{"formula": "LaPd4In2", "sg": "I4/mmm", "xc": "optB88-vdW", "mean density of states in a window of roughly ±0.2 eV centred on E_F [states/eV per atom]": 0.454}
{"formula": "Ag3PtMg2O6", "case": "(010)-oriented slab, ~14 Å slab cut parallel to the {11-20} planes of the hexagonal parent structure", "xc": "HISS", "mean density of states in a window of roughly ±0.2 eV centred on E_F [states/eV per atom]": 0.358}
{"formula": "Ni3Ir2", "sg": "R-3m, no. 166", "case": "(10-11)-oriented surface, 9.1 Å thick", "xc": "DFT (LDA)", "mean density of states in a window of roughly ±0.2 eV centred on E_F [states/eV per atom]": 1.878, "spin polarisation near the Fermi level [%]": -21.44, "largest local magnetic moment (spin contribution) [μB]": 0.574}
{"formula": "Ti3W4", "sg": "Fmm2", "case": "(010) surface, 11.3 Å film", "xc": "DFT (PBEsol)", "mean density of states in a window of roughly ±0.2 eV centred on E_F [states/eV per atom]": 1.265}
{"formula": "Zn8Cu", "sg": "I4/mmm, no. 139", "case": "(110)-oriented surface, 11.4 Å thick", "xc": "rMS-RPBEl", "remark": "doubtful", "mean density of states in a window of roughly ±0.2 eV centred on E_F [states/eV per atom]": 0.332}
{"formula": "SnPt4", "sg": "Imma, no. 74", "case": "(001)-oriented surface, 22.0 Å thick", "xc": "DFT (PBEsol)", "mean density of states in a window of roughly ±0.2 eV centred on E_F [states/eV per atom]": 0.789}
{"formula": "Sc2Se", "sg": "Pnma, no. 62", "case": "(100)-oriented surface, 14.4 Å thick", "xc": "DFT (PBEsol)", "mean density of states in a window of roughly ±0.2 eV centred on E_F [states/eV per atom]": 1.047}
{"formula": "Ru5TaTi4", "sg": "P4/mmm, no. 123", "case": "(110)-oriented surface, 6.5 Å thick", "xc": "DFT (r2SCAN)", "remark": "doubtful", "mean density of states in a window of roughly ±0.2 eV centred on E_F [states/eV per atom]": 0.715}
{"formula": "Cu2CaAs2", "sg": "P4/nmm, no. 129", "xc": "DFT (PBEsol)", "mean density of states in a window of roughly ±0.2 eV centred on E_F [states/eV per atom]": 0.268, "Voigt–Reuss–Hill shear modulus [GPa]": 35.01, "VRH Young's modulus [GPa]": 93.11, "elastic tensor component C11 [GPa]": 123.3, "elastic tensor component C12 [GPa]": 74.92, "elastic tensor component C13 [GPa]": 69.48}
{"formula": "Ti4GaAlN2", "sg": "P-6m2", "case": "(11-20) surface, 5.9 Å film", "xc": "hybrid DFT (HSE06)", "mean density of states in a window of roughly ±0.2 eV centred on E_F [states/eV per atom]": 0.419}
{"formula": "VCo2Si3", "sg": "R3m", "xc": "DFT (PBEsol)", "mean density of states in a window of roughly ±0.2 eV centred on E_F [states/eV per atom]": 0.458, "Voigt–Reuss–Hill shear modulus [GPa]": 85.07, "VRH Young's modulus [GPa]": 223.1, "elastic tensor component C11 [GPa]": 303.6, "elastic tensor component C12 [GPa]": 150.9, "elastic tensor component C13 [GPa]": 132.7}
{"formula": "FePt2", "sg": "I4/mmm", "xc": "HSE12s", "mean density of states in a window of roughly ±0.2 eV centred on E_F [states/eV per atom]": 0.427, "spin polarisation near the Fermi level [%]": -40.70, "largest local magnetic moment (spin contribution) [μB]": 3.719}